Compound	Symmetry	System	expt.	Method	Remark	Result
RhTe2	R-3m	-	RhTe2 (pyrite, Pa-3): density 8.84 g/cm³ (polycrystal)	vdW-DF-cx	-	D_calc 7.97 g cm⁻³; decomposition energy ΔE_d (compound minus competing phases) 93 meV atom⁻¹; total density of states (TDOS) at E_F 0.42 per eV per atom
La2CuThO6	P4/mmm	temperature: 300	-	r²SCAN	without scattering by spins	maximum directional lattice thermal conductivity at 300 K from the Boltzmann transport equation with r2SCAN 8.41 W m⁻¹ K⁻¹; isotropic average of the lattice thermal conductivity tensor at 300 K without isotopic disorder (phonon Boltzmann equation, r2SCAN meta-GGA) 7.08 W m⁻¹ K⁻¹; aa component of the lattice thermal conductivity tensor at 300 K (BTE with r2SCAN force constants) 8.41 W m⁻¹ K⁻¹; b-axis κ_l at T = 300 K obtained by solving the BTE with the r²SCAN functional 8.41 W m⁻¹ K⁻¹; r2SCAN BTE lattice thermal conductivity along c at 300 K 4.35 W m⁻¹ K⁻¹
germanium(IV) nitride	P4̄3m	-	-	r²SCAN	-	V/N 12 Å3/atom
ZrTe₂O₆	Pa3̄	-	-	PBE0	-	V/N 20 Å3/atom
InZnCdOF₅	Cmm2	-	-	r²SCAN+rVV10	-	splitting between the lowest and next conduction bands at the conduction band minimum 2.61 eV; minimum VB1–VB2 splitting over states near the VBM 0.36 eV; effective hole mass m_h* along the direction of smallest mass 1.96 m_0; absolute VBM offset between spin channels 0.00 eV; splitting between the top two valence bands at the VBM 0.44 eV
(311) Ti₅Li₂N₇ surface	C2/m	-	-	r²SCAN	-	surface energy γ 1.3 J/m²
lead fluosilicate	C2/c	-	-	r²SCAN+rVV10	-	E_form -3.2 eV/atom
alpha-iron sesquioxide	-	-	refractive index 3.15 (hematite), size of the birefringence 0.28 (haematite, at 589 nm)	HSE06, on the structure from r²SCAN+U, of the electrons alone, at long wavelengths	-	index of refraction calculated with HSE06 2.474; HSE06 birefringence 0.116
ZnGeSb2	P-42c	-	-	r²SCAN+rVV10	-	theoretical E_g 0.0 eV
WTa₃O	P4/mmm	-	-	r²SCAN	-	bulk elastic modulus 256 GPa
MgSi₁₀C₁₀	R3m	-	-	HSE	-	theoretical minimum vertical gap between the valence and conduction bands 4.05 eV; decomposition energy ΔE_d (compound minus competing phases) 24 meV atom⁻¹
Nb₃LaS₆	P6₃22	temperature: 300	-	r²SCAN+rVV10	-	r2SCAN BTE lattice thermal conductivity along c at 300 K 4.18 W m⁻¹ K⁻¹
Mg₃Cs₄Cl₂F₈	Cmce	-	-	r²SCAN	-	V/N 21 Å3/atom
InZnON	Pca2₁	-	-	r²SCAN	-	aa component of the lattice thermal conductivity tensor at 300 K (BTE with r2SCAN force constants) 24.69 W m⁻¹ K⁻¹; b-axis κ_l at T = 300 K obtained by solving the BTE with the r²SCAN functional 22.83 W m⁻¹ K⁻¹; r2SCAN BTE lattice thermal conductivity along c at 300 K 27.45 W m⁻¹ K⁻¹; Λ at κ_cum/κ_L = 0.5 (r2SCAN phonon BTE, 300 K) 126.9 nm; isotropic average of the lattice thermal conductivity tensor at 300 K without isotopic disorder (phonon Boltzmann equation, r2SCAN meta-GGA) 26.06 W m⁻¹ K⁻¹; τ_4ph⁻¹/τ_tot⁻¹ for heat-carrying modes (r2SCAN-BTE, T = 300 K) 7.8 %
Al₂Ba₃Sb₄	C2/c	-	-	HSE	-	theoretical E_g 1.3 eV
Lu2ZrS5	C2/m	-	-	r²SCAN+rVV10 with the gap of HSE06, with independent particles	-	largest principal value of the long-wavelength refractive index n_∞ 2.66; effective single-oscillator energy 4.9 eV
DyHfN2I	P3m1	-	-	an independent-particle absorption spectrum (r²SCAN, shifted to G0W0's gap)	4f levels left out	theoretical absorption onset relative to the band gap 0.94 eV; double refraction for 589 nm light 0.151; refractive index at a wavelength of 589 nm 2.53
CdSb₂	I4₁22	temperature: 600, bands: hse06, doping: 19	-	Boltzmann transport in two models of scattering (r²SCAN's bands fitted to HSE06's, with spin-orbit coupling)	-	dual-sign Seebeck coefficient at 600 K -31 uV/K
Zn₂Cd₂BaSe₅	P4̄m2	wavelength: 355, thickness: 2000, diameter: 80, bias: 5, gap: HSE06, bands: semilocal	-	a photodiode's simulation (drift-diffusion, with HSE06's gap and AMSET on r²SCAN's bands)	-	photodiode 3 dB bandwidth 6.63 GHz; QE at 355 nm 100 %; bandwidth-efficiency product (BEP) 6.63 GHz; saturation photocurrent density 495.6 A/cm²
KY2AgO4	P-3m1	(01-11) surface	-	r²SCAN	-	surface energy γ 0.9 J/m²
Ba2Gd2O5	P4mm	-	-	r²SCAN	-	D_calc 6.52 g cm⁻³; decomposition energy ΔE_d (compound minus competing phases) 105 meV atom⁻¹; crystal binding energy relative to isolated atoms 6.14 eV/atom
Hg₂SbF₆	I4/mmm	-	-	r²SCAN+rVV10	-	a-axis plasma frequency 1.65 eV; intraband plasma frequency for b-axis polarisation 1.65 eV; plasma frequency ω_p along c 0.48 eV; maximum plasma frequency over all directions 1.65 eV
chalcopyrite InGaP2	I-42d	-	-	ensemble Monte Carlo (on r²SCAN's valleys corrected by HSE06)	-	mean electron velocity over the first 50 nm of travel (E = 100 kV/cm) 2.94 10⁷ cm/s; electron v_d (100 kV/cm) 0.98 10⁷ cm/s
Al₂PtRu	P2₁	-	-	r²SCAN	-	shear elastic modulus 92 GPa; Young's modulus 239 GPa
α-magnesium dihydride	P4₂/mnm	carriers: electrons	-	full matrix elements in PBEsol, on HSE06's bands	-	electron mobility μ_e (full matrix elements) 170 cm2/V·s
ZnCo	Pmma	-	-	r²SCAN	-	E_form 0.0 eV/atom
La₂Si₇C₅N₄F₂	Cmc2₁	-	-	HSE	-	theoretical E_g 2.9 eV
(102) BiAl₅Ga₅Sb₇As₂ surface	P1	-	-	r²SCAN	-	surface energy γ 0.6 J/m²
ZnAgLaTeO₆	P2₁	temperature: 300	-	HSE	-	largest principal value of the lattice thermal conductivity tensor at 300 K (HSE06, phonon BTE) 1.88 W m⁻¹ K⁻¹; directionally averaged lattice thermal conductivity κ_L of the isotopically pure crystal at 300 K from the HSE06 phonon BTE 1.78 W m⁻¹ K⁻¹; relative contribution of four-phonon processes to the scattering of heat-carrying modes at 300 K, from the Boltzmann transport equation with HSE06 15.2 %; HSE06 BTE mean free path Λ_50 at 50% thermal conductivity accumulation at 300 K 21.6 nm; κ_L along a at 300 K (HSE06, BTE) 1.87 W m⁻¹ K⁻¹; phononic thermal conductivity κ_ph parallel to the crystallographic b axis at 300 K from the BTE at the HSE06 level 1.87 W m⁻¹ K⁻¹
(101̄1) δ′-niobium mononitride surface	P6₃/mmc	-	-	r²SCAN	-	surface energy γ 2.4 J/m²
TiPtO₄	I4₁md	temperature: 300	-	Boltzmann equation in r²SCAN+U	-	average lattice thermal conductivity at 300 K (r2SCAN+U) 18.2 W m⁻¹ K⁻¹; lowest directional κ_L at 300 K (r2SCAN+U, phonon BTE) 16.77 W m⁻¹ K⁻¹; κ_lat anisotropy ratio (max/min) at 300 K from BTE calculations using r2SCAN with a Hubbard U correction 1.26; average frequency-normalised phonon broadening at 300 K from r2SCAN+U Boltzmann transport calculations 1.27 %; relative contribution of phonon coherences to the lattice thermal conductivity at 300 K (BTE, r2SCAN+U) 2.61 %
Nb₂Bi₃LaPbO₁₁Te	P2₁	gap: HSE06, wavelength: 273, period: 110, width: 33, height: 165	-	Meep, on r²SCAN with the gap of HSE06	-	extinction ratio of the wire-grid polariser at a wavelength of 273 nm 39.3 dB; WGP transmittance at 273 nm 37 %